First-principles data

WMo5 in P-3m1; HSE06 (remark: doubtful: the k-mesh, or the interpolation on it, may be too coarse); N(E) within ~0.2 eV of EF 0.349 states/eV per atom
SnBiO4 in I-4m2; optB88-vdW; N(E) within ~0.2 eV of EF 0.321 states/eV per atom
V6CrRu in Cmmm; PBEsol; N(E) within ~0.2 eV of EF 1.067 states/eV per atom
Mg3Cu4Ga in I4/mmm; LDA; N(E) within ~0.2 eV of EF 0.206 states/eV per atom
Cu3AuSn6 in R-3m, fixed Pd3AuSn6 cell; PBEsol; N(E) within ~0.2 eV of EF 0.443 states/eV per atom
GaAlNBi in P3m1; PBEsol; N(E) within ~0.2 eV of EF 0.287 states/eV per atom
Fe5Ir in Cmmm; r²SCAN-L; N(E) within ~0.2 eV of EF 0.664 states/eV per atom; spin polarization P close to the Fermi level 25.64 %; max. atomic spin moment ms 2.646 μB
PbZnSe2 in P4/mmm; SCAN; N(E) within ~0.2 eV of EF 0.192 states/eV per atom; Fermi-surface average of vF 7.365 10⁵ m/s
Fe2Co2Al in R-3m; LDA; N(E) within ~0.2 eV of EF 0.615 states/eV per atom; spin polarization P close to the Fermi level -22.36 %; shear modulus (VRH average) 105.8 GPa; isotropic Young's modulus in the Voigt–Reuss–Hill (VRH) scheme 273.2 GPa; second-order elastic constant C11 415.7 GPa; second-order elastic constant C12 147.6 GPa
Hf2TaS2Se4 in P3m1, uniaxially strained by +1.6% along [0001], zero transverse strain; r²SCAN+rVV10; N(E) within ~0.2 eV of EF 0.286 states/eV per atom; E_strain 0.553 meV atom⁻¹; uniaxial stress σ (positive in tension) 0.559 GPa
Pd6Se in R-3m; PBEsol; N(E) within ~0.2 eV of EF 0.776 states/eV per atom; second-order elastic constant C11 262.6 GPa; second-order elastic constant C12 169.3 GPa; second-order elastic constant C13 117.8 GPa; second-order elastic constant C33 307.8 GPa; second-order elastic constant C44 26.09 GPa
Ta2Se in P4/nmm, -3% biaxial strain parallel to (001), zero out-of-plane strain; HSE06+D3(BJ); N(E) within ~0.2 eV of EF 0.309 states/eV per atom; E_strain 49.63 meV atom⁻¹; mean in-plane stress (negative in compression) -16.81 GPa
ZrAg3S4 in P-43m; WC; N(E) within ~0.2 eV of EF 0.845 states/eV per atom
ordered HgSe0.25S0.75 in Cmmm; vdW-DF-cx; N(E) within ~0.2 eV of EF 0.442 states/eV per atom
CrRu5 in P-62m; LDA; N(E) within ~0.2 eV of EF 0.873 states/eV per atom
CrP2Se6 in R3; r²SCAN+rVV10; N(E) within ~0.2 eV of EF 0.476 states/eV per atom; max. atomic spin moment ms 2.942 μB